| formula | space group | system | method | result | measured |
|---|---|---|---|---|---|
| Ti4CuRh | P4/mmm, No. 123 | - | SevenNet-0 (machine-learned potential) | formation enthalpy -0.40 eV atom⁻¹ | - |
| Mg3RuPd2InPb2 | Amm2 | on the lattice of Mg3RuPd2InGe2 | r2SCAN | mean NN distance 2.679 Å; average distance from the Pb site to its 4 nearest neighbors 2.659 Å | - |
| W2Mo2CrN5 | P3m1, No. 156 | ordered P3m1 structure with 4% unlike-atom pairs | TM | calculated E_gap 0.00 eV | - |
| In2O3 | Cmc21, No. 36 | (001) plane strained biaxially by +1.5% | r2SCAN | effective mass of electrons 0.29 m_e | unstrained In2O3 (Ia-3): electron mass = 0.3 m_e (crystalline) |